Calculated properties

- Al2Si2S3O3 (P1): LDA (remark: doubtful) effective mass of electrons 0.55 m_e
- Ga2InCa5 (I4/mcm): r²SCAN formation energy -0.48 eV per atom
- ZnCu2GeS3Te (Cm), magnesium at the copper position (Mg_{Cu}), on 1 of 8 sublattice sites: PBEsol theoretical highest occupied to lowest unoccupied eigenvalue gap 0.000 eV
- IrY4Se3 (Cmmm): OFR2 average DOS within approximately ±0.4 eV of the Fermi level 0.615 states/eV per atom